DFT results

ZrPd3Au3 (space group P63/m); r2SCAN; intensity reflection coefficient at 450 nm: 51 %; intensity reflection coefficient at 550 nm: 57 %; intensity reflection coefficient at 633 nm: 60 %; intensity reflection coefficient at 650 nm: 61 %
Bi1 La2 Sn1 (space group No. 63); r²SCAN+rVV10; mean La Bader volume: 25.8 Å³; mean Sn Bader volume: 39.0 Å³; mean Bi Bader volume: 46.5 Å³
Ir1 P1 Te1 (space group No. 198); r²SCAN + SOC; valence-band spin splitting Δv: 140 meV; conduction-band spin splitting: 1 meV; spin-splitting strength α in the conduction band: 0.07 eV Å
cesium hexafluorotitanate (space group No. 164); r2SCAN; Ti–F nearest-neighbor distance: 1.88 Å; Cs–F nearest-neighbor distance: 3.14 Å
Ti2NbPt (space group P42/mmc); r2SCAN; unscreened plasma frequency: 3.12 eV; rms Fermi velocity ⟨v_F²⟩^(1/2): 2.99 ×10⁵ m/s; resistivity–mean free path product (ρλ): 16.4 ×10⁻¹⁶ Ω m²; lowest free-carrier plasma energy: 2.62 eV; max. plasma freq.: 3.34 eV; ρλ product along the best axis: 14.4 ×10⁻¹⁶ Ω m²
ZrRu4Si2 (space group Pnma); r2SCAN; Zr-site Vzz: -6.73 ×10²¹ V/m²; EFG asymmetry parameter η at the Zr site: 0.56; magnitude of CQ(Zr): 28.7 MHz; position of the highest-frequency peak in the zirconium NQR spectrum: 8.15 MHz
Br8 Cs1 Rb2 Tc1 (space group No. 10); r²SCAN+rVV10; magnetic moment: 0.0 Bohr magnetons per atom
Cd1 K2 Te4 Zn2 (space group No. 12); r²SCAN+rVV10; K 3p electron count per atom (filled states): 6.0; potassium 3p band centre (filled states only, valence band top at zero): -14.48 eV; Cd 4d electron count per atom (filled states): 10; cadmium 4d band centre (filled states only, valence band top at zero): -8.66 eV; Zn 3d electron count per atom (filled states): 10; zinc 3d band centre (filled states only, valence band top at zero): -7.20 eV
Hf2CoIr (space group P4/mmm); r2SCAN; mean atomic volume: 17 Å3/atom
Mg2 Pd3 Sn1 (space group No. 166); r2SCAN; unscreened Drude plasma frequency ħω_p: 4.19 eV; lowest of the three principal unscreened plasma energies: 3.08 eV; lowest bulk plasmon energy: 12.44 eV; −ε1/ε2 at 633 nm: 0.65; total solar absorptance of an opaque surface: 34 %; T_vis of a 10 nm film: 31 %
Br1 Mn2 O3 (space group No. 62); r²SCAN+U; B/G ratio: 2.04; speed of sound (longitudinal): 5.71 km/s; transverse elastic wave velocity vt: 3.11 km/s; average sound velocity: 3.47 km/s; Debye characteristic temperature: 432 K; minimum phonon thermal conductivity: 1.2 W/m-K
Cs2 Pb1 S4 U1 (space group No. 10); r²SCAN+rVV10 shifted to the HSE06 gap; refractive index in the long-wavelength limit: 2.25; high-frequency relative permittivity: 5.07; 589 nm refractive index: 2.37; zero-frequency electronic birefringence Δn(0): 0.156; birefringence (λ = 589 nm): 0.227; direct-transition absorption onset at α = 1 × 10⁴ cm⁻¹: 2.76 eV
Ni1 O6 Sn1 Te1 (space group No. 163); r²SCAN+U; energy above the ground-state hull: 94 meV per atom; crystallographic density Dx: 6.45 g/cc; formation energy per atom including spin-orbit coupling: -1.388 eV per atom
Ga1 Nb1 Ni1 Rh1 (space group No. 119); r2SCAN; average imaginary part of the interband relative permittivity (800–2500 nm): 36
Mn6Ga5 (space group P63/mmc); r2SCAN; magnetic moment: 0.0 Bohr magnetons per atom
Ac2 Br3 N1 (space group No. 72); r²SCAN+rVV10; calculated minimum direct energy gap: 3.57 eV; calculated Eg^SOC: 3.52 eV
Eu1 Mn1 O1 Se1 (space group No. 36); r2SCAN; hole effective mass along the c axis: 19 m0
At1 Sc1 Se1 (space group No. 59); r²SCAN+rVV10; conduction-band effective mass along b: 1.3 m0; electron effective mass along the a axis: 1.4 m0; electron effective mass along the c axis: 5.4 m0
C18H14O3 (space group No. 2); r²SCAN+rVV10 shifted to the HSE06 gap; refractive index in the long-wavelength limit: 1.96; high-frequency relative permittivity: 3.84; 589 nm refractive index: 2.28; zero-frequency electronic birefringence Δn(0): 0.638; birefringence (λ = 589 nm): 1.331; direct-transition absorption onset at α = 1 × 10⁴ cm⁻¹: 1.91 eV
La1 O5 Si1 Ti1 (space group No. 15); r²SCAN+U; compression modulus: 142 GPa
B2 LuRh; r2SCAN; Lu–Rh nearest-neighbor distance: 2.89 Å
C20H17N3O3 (space group No. 1); r²SCAN + SOC; valence-band spin splitting Δv: 0.00 meV; conduction-band spin splitting: 0.00 meV
Cs1 F6 Mg1 Mo1 (space group No. 74); r²SCAN+U; local magnetic moment on Mo: 1.73 μ_B
Tl3Pu3HfTe8 (space group R-3m); r²SCAN+rVV10; mean atoms-in-molecules (AIM) charge on Tl: 0.50 e; mean atoms-in-molecules (AIM) charge on Pu: 1.57 e; mean atoms-in-molecules (AIM) charge on Hf: 1.88 e; mean atoms-in-molecules (AIM) charge on Te: -1.01 e
lithium vanadyl phosphate (space group No. 2); r²SCAN+U; mean Li Bader volume: 3.3 Å³; mean V Bader volume: 7.0 Å³; mean P Bader volume: 2.7 Å³; mean O Bader volume: 14.3 Å³
Sr3AuAl3Ge2 (space group P-62m); r2SCAN; intensity reflection coefficient at 450 nm: 53 %; intensity reflection coefficient at 550 nm: 61 %; intensity reflection coefficient at 633 nm: 56 %; intensity reflection coefficient at 650 nm: 55 %
Cu3 Pd4 (space group No. 166); r2SCAN; unscreened Drude plasma frequency ħω_p: 4.76 eV; lowest of the three principal unscreened plasma energies: 4.22 eV; −ε1/ε2 at 633 nm: 0.62; total solar absorptance of an opaque surface: 32 %; T_vis of a 10 nm film: 28 %; bandwidth of hyperbolic dispersion: 0.00 eV
Ca5Ga2N4 (space group Cmce); r2SCAN; elastic stiffness C44: 54.4 GPa; elastic stiffness C55: 52.0 GPa; elastic stiffness C66: 45.8 GPa
C2 In1 N1 Nb4 (space group No. 187); r2SCAN; lightness (L*): 77; colour parameter a*: 0.00; CIE 1976 b* coordinate: 1; C*ab: 1
Cu1 Ga1 Ir1 Zn1 (space group No. 216); r2SCAN; Cu–Zn nearest-neighbor distance: 2.59 Å; Ir–Ga nearest-neighbor distance: 2.59 Å; Ir–Zn nearest-neighbor distance: 2.59 Å
SrPd4Sn6 (space group I-42m), 119Sn Mössbauer spectrum; r2SCAN; ⟨δ⟩ relative to CaSnO3 or SnO2: 2.13 mm/s
ScRuPtZn (space group Pmmm); r2SCAN; N(EF): 0.39 per eV per atom